Computed values

Calculations on Ca₂CdZnSe₂S₂ [C2] with hybrid DFT (HSE06) yield an average electron effective mass of 0.24 mₑ. Calculations on HfVZnGa [F222] with hybrid DFT (HSE06) yield a theoretical bandgap of 0.00 eV. With DFT (LDA), we obtain for FeCu₃ [P4/mmm] a theoretical bandgap of 0.00 eV. With DFT (r2SCAN), we obtain for TaNbRu₆ [P4/mmm] a ΔE_f of -0.18 eV/atom. Calculations on InGaSe2Te [Cm] (-0.75% biaxial strain in the (001) plane) with PET-OMat-S+D3(BJ) (machine-learned potential) yield an E(ε) − E(0) of 0.709 meV per atom and an average of the two in-plane principal stresses (tension taken as positive) of -0.575 GPa. Calculations on SrMgAgAl2 [Imm2] with DFT (r2SCAN) yield a cell volume per atom of 23.4 Å³/atom. With hybrid DFT (HSE06), we obtain for CsNa₂SbSeS₃ [Cm] a theoretical bandgap of 3.25 eV. With DFT (PBEsol), we obtain for Ti2Ru4IrAl3 [P4mm] a B_0 of 231 GPa. With DFT (PBEsol), we obtain for NbTiRuC [P6̄m2] a ΔE_f of -0.51 eV/atom. With DFT (r2SCAN), we obtain for RhIn₂ [Cmc2₁] (uniaxially strained by +1.5% along [001]) a cell volume per atom of 22.2 Å³/atom. Calculations on Ti₂CuAg₃ [P6̄m2] ((112̄0) in-plane biaxial strain of -0.75%) with SevenNet-l3i5 (machine-learned potential) yield a lowest zone-center optical phonon frequency (negative if imaginary) of -47.30 cm^-1. With PET-OMAD-S (machine-learned potential), we obtain for GaAlSb₂ [P2/m] a lowest zone-center optical phonon frequency (negative if imaginary) of 37.68 cm^-1, an average lattice thermal conductivity at 300 K of 10.77 W/mK and an average κ_L at 300 K (isotopically pure) of 10.89 W/mK. With evGW0@PBEsol, we obtain for Ca₂PbBr₆ [C2/m] (under biaxial strain of +2.4% in the (001) plane, other dimensions fixed) a theoretical bandgap of 5.07 eV. Calculations on manganese diantimonide (MnSb₂) [I4/mcm] with LDA (VWN) yield a theoretical bandgap of 0.00 eV. With r2SCAN+D3(BJ), we obtain for CuScAl₄O₈ [R3m] (remark: without LO-TO splitting) a highest Γ-point phonon frequency of 772 cm^-1. With DFT (r2SCAN), we obtain for Mg₂CoSn [P6₃/mmc] (uniaxially strained by -1% along [112̄0]) (remark: without LO-TO splitting) a highest Γ-point phonon frequency of 293 cm^-1. Calculations on Sn₃Si₅GeC₃ [Cm] ((001) in-plane biaxial strain of -1.5%) with HISS+SOC yield a theoretical bandgap of 0.70 eV. With DFT (r2SCAN), we obtain for CoRuAu2 [I-4m2] a cell volume per atom of 15.3 Å³/atom. With DFT (r2SCAN), we obtain for CsRbKSb [F-43m] a VRH shear modulus G of 8.40 GPa, an isotropic Young's modulus in the Voigt–Reuss–Hill (VRH) scheme of 20.96 GPa, a C11 of 20.86 GPa, a C12 of 10.29 GPa and a C44 of 11.46 GPa. With DFT (PBEsol), we obtain for CaYNi₂As₂ [P3̄m1] a cell volume per atom of 18.2 Å³/atom. With mBEEF, we obtain for Ag2AlBSe4 [I-4] a ΔE_f of -0.40 eV/atom. With DFT (LDA), we obtain for SrMnRuAs₂ [F222] (remark: not the ground state; doubtful: it includes the strain energy of another functional's geometry) a ΔE_f of -0.57 eV/atom. With SevenNet-l3i5 (machine-learned potential), we obtain for ScCo₂In [Fm3̄m] a B_0 of 136 GPa. Calculations on elemental selenium (Se) [P3₂21] with r2SCAN+D3(BJ) yield a total energy with respect to the P3121 structure of 18.95 meV per atom.